Computed values

1. Pt [Fm-3m], substitutional Ta on the Pt site at the 1/2⟨110⟩ 60° dislocation, Burgers vector 1/2⟨110⟩, line along ⟨110⟩, glide plane (111), one defect per 8.3 Å of line: GGA-PBEsol bulk value of the shortest Ta bond length 2.74 Å, net charge on the tantalum atom from Löwdin population analysis, in the bulk 0.20 e